DFT results

| Formula | Symmetry | System | Theory | Atomic volume [Å^3/atom] |
|---|---|---|---|---|
| cubic CaVO3 | Pm-3m | under an applied pressure of 2.5 GPa | PBEsol | 10 |
| ordered Hf0.5Ti0.5O2 | R-3m | - | PBE | 10 |
| Cu4InGa3O8 | P-3m1 | +1% biaxial strain in the (10-10) plane | SevenNet-l3i5 (machine-learned potential) | 12 |
| Mg5ZnSSe5 | Pm | - | PET-OMat-S (machine-learned potential) | 26 |
| ZrSeTe | P-6m2 | - | rev-vdW-DF2 | 28 |
| WTiRu2O8 | P2/m | uniaxial strain ∥ [001]: +0.75% | PBEsol | 11 |
| ordered W0.5Mo0.5N | P-3m1 | - | PET-OMAD-S (machine-learned potential) | 10 |
| NaIO2Cl2 | Cmcm | - | PBEsol | 21 |
| CaMg4La | F-43m | - | PBEsol | 27 |
| Nb2CuAl | Pmmm | +0.5% biaxial strain in the (001) plane | r2SCAN | 16 |
| CsAu3NI | P3m1 | - | PBEsol | 31 |
| Zr6CN3 | R3 | - | r2SCAN | 15 |